First-principles data

- tetragonal Fe5Pt4Ni in P4/mmm, no. 123, +1.5% [001] uniaxial strain: HSE06 (remark: doubtful: the cell isn't fully relaxed) near-Fermi-level density of states (DOS, window half-width ≈ 0.2 eV) 0.364 states/eV per atom, near-EF spin polarization -40.66 %, max. atomic spin moment ms 3.530 μ_B, energy relative to the unstrained structure 4.317 meV atom⁻¹, uniaxial stress σ (positive in tension) 1.945 GPa